First-principles data

| compound | symmetry | theory | result |
|---|---|---|---|
| As2Se2S | #2 | r2SCAN+rVV10 | electron effective mass 0.54 m_e |
| BaAg2SiTe2Se2 | #5 | r2SCAN+rVV10 | distance to the next valence band 1.21 eV |
| sodium magnesium hafnium sulfide Na2MgHf2S6 | #12 | r2SCAN | electron effective mass 0.73 m_e |
| Mg-In-Bi compound Mg3In2Bi | #123 | r2SCAN | mean Bader charge (Mg) 1.40 e; mean Bader charge (In) -1.51 e; mean Bader charge (Bi) -1.19 e |